DFT results

When the 9 O atoms (those within 4 Å of the defect) at interstitial H (charge -1; as H on metal; nearest metals Zn at 1.6 Å, In at 2.0 Å, Zn at 3.2 Å, Zn at 3.3 Å and In at 3.7 Å) in amorphous InGaZnO4 of low density (5.53 g/cm³) is calculated with r²SCAN (remark: not checked against measurements; a learned potential made the glass; usually not the lowest form at this charge; without the cell's charged background, about 0.2 eV higher per unit of positive charge), the mean O 1s binding energy shift in the initial-state approximation, relative to the same atoms without the defect is -0.23 eV.

When the 11 O atoms (those within 4 Å of the defect) at an O vacancy (charge 0; the missing O was bonded to 1 In and 3 Zn; nearest metals Zn at 1.5 Å, Zn at 1.7 Å, Zn at 1.7 Å, Zn at 2.7 Å and In at 3.0 Å) in amorphous InZnO_x (In/Zn = 1/1) is calculated with r²SCAN (remark: not checked against measurements; a learned potential made the glass; it may ionize in a larger cell; includes a lasting rearrangement of the glass), the mean O 1s binding energy shift in the initial-state approximation, relative to the same atoms without the defect is 0.00 eV.

We ran r²SCAN on the 13 non-hydroxyl O atoms (those within 4 Å of the defect) at interstitial H (charge +1; as a hydroxyl; nearest metals In at 2.4 Å, In at 2.8 Å, Zn at 2.8 Å, In at 2.8 Å and In at 2.9 Å) in amorphous In-Ga-Zn oxide (In:Ga:Zn = 3:1:1) (remark: not checked against measurements; a learned potential made the glass; without the cell's charged background, about 0.2 eV higher per unit of positive charge) and found that its mean O 1s binding energy shift in the initial-state approximation, relative to the same atoms without the defect is 0.09 eV.